DFT results

SrMgLa₂ (Fm3̄m) | GGA-PBEsol | DOS within ~0.2 eV of E_F 1.030 states/eV per atom | average Fermi velocity 3.268 10⁵ m/s | Voigt–Reuss–Hill shear modulus 12.59 GPa | Young's modulus (Voigt–Reuss–Hill average) 32.73 GPa | C11 31.44 GPa | C12 25.11 GPa
ZrSnS₂Te₂ (P3m1), ε_[112̄0] = -1.5%, uniaxial | rVV10 | DOS within ~0.2 eV of E_F 0.286 states/eV per atom | strain energy 1.398 meV per atom | uniaxial stress σ (positive in tension) -0.917 GPa